YTi4Mn2 (I4/mmm, tetragonal) by DFT (r2SCAN) => ρ_calc 4.98 g/cm3, decomposition energy ΔE_d (compound minus competing phases) 86 meV/atom, E_coh 4.17 eV per atom, N(E_F) 0.62 per eV per atom
SrMgIn2O5 (Pbam, orthorhombic) by DFT (r2SCAN) => ρ_calc 6.00 g/cm3, decomposition energy ΔE_d (compound minus competing phases) 89 meV/atom, E_coh 4.82 eV per atom
NbGe3 (Cmce, orthorhombic), non-spin-polarized by DFT (r2SCAN) => ρ_calc 6.94 g/cm3, E_coh 4.45 eV per atom, N(E_F) 0.539 per eV per atom
Ga2HfTaN5 (Pm, monoclinic) by DFT (r2SCAN) => ρ_calc 9.05 g/cm3, decomposition energy ΔE_d (compound minus competing phases) 91 meV/atom, E_coh 5.94 eV per atom
PtC (P1, triclinic) by r2SCAN+rVV10 => ρ_calc 14.08 g/cm3, decomposition energy ΔE_d (compound minus competing phases) 71 meV/atom, E_coh 6.85 eV per atom, N(E_F) 0.86 per eV per atom
ordered MnSn0.5Si0.5O3 (I4_1/acd, tetragonal) by r2SCAN+U+rVV10 => ρ_calc 5.14 g/cm3, decomposition energy ΔE_d (compound minus competing phases) 43 meV/atom
Mn2CoGa (Imm2) by DFT (r2SCAN) => ρ_calc 7.53 g/cm3, decomposition energy ΔE_d (compound minus competing phases) 41 meV/atom, N(E_F) 0.29 per eV per atom
Ti3Ta3Mn6Ge5Si (P-62m) by DFT (r2SCAN) => ρ_calc 8.70 g/cm3, decomposition energy ΔE_d (compound minus competing phases) 25 meV/atom, E_coh 5.00 eV per atom
La3ScGe3 (Pbam, orthorhombic) by DFT (r2SCAN) => ρ_calc 5.96 g/cm3, decomposition energy ΔE_d (compound minus competing phases) 63 meV/atom, E_coh 4.83 eV per atom, N(E_F) 0.33 per eV per atom
TiAlAs2 (Pnnm, orthorhombic) by r2SCAN+rVV10 => ρ_calc 4.72 g/cm3, decomposition energy ΔE_d (compound minus competing phases) 85 meV/atom, E_coh 4.46 eV per atom, N(E_F) 0.31 per eV per atom
La2Be2GaGe (P6_3mc, hexagonal) by DFT (r2SCAN) => ρ_calc 5.67 g/cm3, decomposition energy ΔE_d (compound minus competing phases) 97 meV/atom, E_coh 4.23 eV per atom, N(E_F) 0.42 per eV per atom
ordered Sc0.25Ga0.75N (P3m1, trigonal) by DFT (r2SCAN) => ρ_calc 5.65 g/cm3, decomposition energy ΔE_d (compound minus competing phases) 34 meV/atom, E_coh 4.96 eV per atom, N(E_F) 0.06 per eV per atom
GeTeSe (I4_1/acd, tetragonal) by r2SCAN+rVV10 => ρ_calc 5.01 g/cm3, E_coh 3.23 eV per atom [measured: GeTeSe (β): density 5.2 g/cm³ (after shock compression)]
BaCuAlAs2 (I-4m2) by DFT (r2SCAN) => ρ_calc 5.67 g/cm3, E_coh 3.87 eV per atom
Ti4CN (P2_1/c, monoclinic) by DFT (r2SCAN) => ρ_calc 4.74 g/cm3, decomposition energy ΔE_d (compound minus competing phases) 0 meV/atom, E_coh 6.30 eV per atom, N(E_F) 0.53 per eV per atom
Cu3Al20Sb21 (P3, trigonal) by DFT (r2SCAN) => ρ_calc 4.38 g/cm3, decomposition energy ΔE_d (compound minus competing phases) 56 meV/atom, E_coh 3.30 eV per atom
BaMg2Sb2 (P-3m1, trigonal) by DFT (r2SCAN) => ρ_calc 4.38 g/cm3, decomposition energy ΔE_d (compound minus competing phases) -112 meV/atom, E_coh 3.08 eV per atom [measured: density 4.47 g/cm³ (Al2CaSi2 type, X-ray density)]
TeO2F (Imm2) by DFT (r2SCAN) => ρ_calc 4.96 g/cm3, E_coh 3.53 eV per atom
BaCr5Fe3 (P4/nmm, tetragonal) by DFT (r2SCAN) => ρ_calc 5.82 g/cm3, decomposition energy ΔE_d (compound minus competing phases) 295 meV/atom, E_coh 3.42 eV per atom, N(E_F) 0.67 per eV per atom
Ag2TaNbTe5 (P1, triclinic) by r2SCAN+rVV10 => ρ_calc 7.85 g/cm3, decomposition energy ΔE_d (compound minus competing phases) 80 meV/atom, E_coh 4.05 eV per atom, N(E_F) 0.34 per eV per atom
Nb4Si (Cmcm, orthorhombic) by DFT (r2SCAN) => ρ_calc 7.59 g/cm3, decomposition energy ΔE_d (compound minus competing phases) 120 meV/atom, E_coh 6.35 eV per atom, N(E_F) 0.85 per eV per atom [measured: Nb4Si (phase not stated): density 8.01 g/cm³ (pycnometric)]
RbBaNbO4 (P2_12_12_1, orthorhombic) by DFT (r2SCAN) => ρ_calc 4.69 g/cm3, decomposition energy ΔE_d (compound minus competing phases) -9 meV/atom, E_coh 5.80 eV per atom
BaV3NS4 (P1, triclinic) by DFT (r2SCAN) => ρ_calc 4.38 g/cm3, decomposition energy ΔE_d (compound minus competing phases) 188 meV/atom, E_coh 4.99 eV per atom, N(E_F) 0.24 per eV per atom
ZnMnCrTe3 (P1, triclinic) by r2SCAN+rVV10 => ρ_calc 6.17 g/cm3, decomposition energy ΔE_d (compound minus competing phases) 124 meV/atom, E_coh 3.11 eV per atom
PtTi2O6 (P2/m) by DFT (r2SCAN) => ρ_calc 6.77 g/cm3, decomposition energy ΔE_d (compound minus competing phases) 19 meV/atom, E_coh 5.97 eV per atom
BaSr3Pt5 (Pmc2_1, orthorhombic) by DFT (r2SCAN) => ρ_calc 9.80 g/cm3, decomposition energy ΔE_d (compound minus competing phases) 103 meV/atom, E_coh 4.80 eV per atom, N(E_F) 0.35 per eV per atom
Ni4AlSi3 (R3) by DFT (r2SCAN) => ρ_calc 6.39 g/cm3, decomposition energy ΔE_d (compound minus competing phases) 39 meV/atom, E_coh 5.02 eV per atom
Nb3C2Sb (P6_3/mmc, hexagonal) by DFT (r2SCAN) => ρ_calc 8.20 g/cm3, E_coh 6.66 eV per atom, N(E_F) 0.521 per eV per atom
Tl2Se3 (R-3m) by r2SCAN+rVV10 => ρ_calc 8.30 g/cm3, decomposition energy ΔE_d (compound minus competing phases) 116 meV/atom, E_coh 2.74 eV per atom, N(E_F) 0.21 per eV per atom
ZrSn2O4 (P2_1/c, monoclinic) by r2SCAN+rVV10 => ρ_calc 5.60 g/cm3, decomposition energy ΔE_d (compound minus competing phases) 79 meV/atom, E_coh 5.86 eV per atom
BaFePdAs2 (P3m1, trigonal) by DFT (r2SCAN) => ρ_calc 6.45 g/cm3, decomposition energy ΔE_d (compound minus competing phases) 137 meV/atom, E_coh 3.94 eV per atom, N(E_F) 0.37 per eV per atom
Sr2MnS3 (Pmn2_1, orthorhombic) by DFT (r2SCAN) => ρ_calc 3.53 g/cm3, E_coh 4.61 eV per atom